Computed values

| Crystal | Space group | Case | measured | Theory | Remark | Result |
|---|---|---|---|---|---|---|
| ZnCdS₂ | - | (112̄0) thin film, ~8 Å thick, indexed on the ordered crystal's axes | - | PBEsol | - | theoretical bandgap 2.16 eV |
| NiRuSi₄ | #123 | neutral Ni vacancy, 24-atom supercell | - | PBE | - | average displacement of first-nearest-neighbor atoms away from the defect site -0.069 Å; maximum host-atom displacement 0.069 Å |
| CuPt-ordered InGaAs2 | R3m | neutral In vacancy, 28-atom cell | - | r2SCAN | doubtful: the moment doesn't fit the electron count, so bands are partly filled on this k-mesh | total magnetization of the cell 0.778 μB; maximum local spin moment 0.305 μB |
| Bi₂Sb₂SeTe₅ | #8 | - | - | PBE+D3(BJ) | - | average layer-to-layer distance 9.950 Å |
| Al₂CuAg | #187 | (112̄0) surface, film thickness 4.3 Å | - | r2SCAN+SOC | doubtful: it includes the strain energy of another functional's geometry | E_surf 1.21 J m-2 |
| CuZrSiAs | #129 | (100) surface, film thickness 7.3 Å | - | PET-MAD-S 1.6 (machine-learned potential) | - | E_surf 1.73 J m-2 |
| Zr₃HfLa₄O₁₄ | #166 | substitutional H on the O site (next to 2 Zr), 1-in-28 replacement | - | PBE | doubtful: the cell isn't fully relaxed | total magnetization of the cell 1 μB; maximum local spin moment 0.101 μB |
| Sb₆SSe₂Te₆ | #8 | two-dimensional crystal, 1-layer slab | - | PBE+D3(BJ) | - | ΔEf -0.08 eV atom⁻¹ |
| SnGeO₄ | #109 | (110) surface, film thickness 9.2 Å | - | LDA | - | conduction band minimum below the vacuum level 6.66 eV |
| SiGe | #119 | - | - | r2SCAN | - | unit-cell parameter a 3.922 Å; c 16.65 Å |
| HfTiO₄ (hafnium titanate) | #119 | (100) surface, film thickness 5.8 Å | - | PBEsol | - | ionization energy 6.67 eV |
| CoPtGeSi | Pmn21 | (100) surface, 5.2 Å film | - | optB86b-vdW | - | work function 4.92 eV |
| WIrO₅ | #38 | neutral W vacancy, 28 atoms per supercell, pure elements as reference | - | r2SCAN | - | formation enthalpy 9.80 eV |
| Ga₂In₂AlP₅ | #119 | - | - | r2SCAN+rVV10 | - | mh* (harmonic average over directions) 0.249 m_e; polycrystalline shear modulus in the Voigt-Reuss-Hill approximation 44.45 GPa; polycrystalline Young's modulus (Hill) 112.9 GPa; elastic tensor component C11 150.0 GPa; elastic tensor component C12 32.51 GPa; elastic tensor component C13 61.59 GPa |
| NbTiSr₂O₆ | #225 | - | - | SevenNet-0 (machine-learned potential) | - | polycrystalline shear modulus in the Voigt-Reuss-Hill approximation 77.26 GPa; polycrystalline Young's modulus (Hill) 199.8 GPa; maximum phonon frequency at Γ (simulation cell) 696.1 cm⁻¹; Poisson's ratio (Hill) 0.293; longitudinal sound velocity vl (polycrystalline) 7.076 km s⁻¹; polycrystalline shear wave velocity 3.828 km s⁻¹ |
| C14 Ni₃W₂Si | - | - | - | PBE | - | DOS within ~0.4 eV of EF 0.939 states/eV per atom |
| CuAu-ordered Ga₂AsP | - | - | - | PBE | - | cell volume per atom 22.6 Å³ per atom |
| HfTiNbN3 | I4mm | - | - | PBEsol | - | unit-cell parameter a 3.095 Å; c 13.18 Å; mass per unit volume 9.504 g/cc; mean NN distance 2.125 Å; minimum nearest-neighbour distance 2.097 Å |
| Sc2AlIn3N6 | Cm | - | - | PBEsol | - | polycrystalline shear wave velocity 3.150 km s⁻¹; θD from the mean sound velocity 435.9 K |
| In₃PAsSb | #8 | (010) surface, film thickness 6.5 Å | - | r2SCAN | - | ionization energy 5.10 eV |
| GdScO₃ (gadolinium scandate) | #62 | (001) surface, film thickness 8.2 Å | - | PBEsol | - | ionization energy 5.77 eV |
| PtCoFe | #156 | (112̄0) surface, film thickness 6.6 Å | - | PBEsol | - | work function 4.73 eV |
| MoTiN₂ | #156 | substitutional O on the N site (site 2 of 4), doped with 25% oxygen | - | WC | doubtful: the average over energy may be far from the value at the Fermi level itself, and can even change the other way | DOS within ~0.4 eV of EF 0.512 states/eV per atom |
| black arsenic | - | two-dimensional crystal, 1-layer slab | - | r2SCAN | - | ionization energy 4.29 eV |
| cubic antiperovskite PbSr₃O | - | - | - | r2SCAN | - | maximum phonon frequency at Γ (simulation cell) 240.7 cm⁻¹ |
| AlSb (aluminum antimonide) | #216 | - | a = 6.13 Å (single crystal, 300 K), density 4.2176 g/cm³ (289 K, specific gravity 16/4 C) | PBE | - | unit-cell parameter a 6.222 Å; mass per unit volume 4.102 g/cc; mean NN distance 2.694 Å; average nearest-neighbor distance around Al (CN = 4) 2.694 Å |
| CrCuTe₂ | #115 | - | - | LDA | - | magnetic moment per atom 0.75 Bohr magnetons per atom |
| Hg₂PBr | #160 | neutral Hg vacancy (3-fold site), 28 atoms per supercell, pure elements as reference | - | PBE | - | formation enthalpy 1.46 eV |
| Li2ScInO4 | I-4m2 | - | - | r2SCAN | - | elastic tensor component C13 80.00 GPa; elastic tensor component C33 94.20 GPa; elastic tensor component C44 85.24 GPa; Poisson's ratio (Hill) 0.251; longitudinal sound velocity vl (polycrystalline) 6.606 km s⁻¹; polycrystalline shear wave velocity 3.807 km s⁻¹ |
| zinc-blende indium bismuthide | - | (110) surface, film thickness 14.5 Å | - | r2SCAN | doubtful: it includes the strain energy of another functional's geometry | E_surf 0.32 J m-2 |
| TiWSe₄ | #187 | - | - | optB86b-vdW | - | DOS within ~0.4 eV of EF 0.319 states/eV per atom |
| GeSi₅N₈ | #6 | - | - | r2SCAN | - | ΔEf -1.09 eV atom⁻¹ |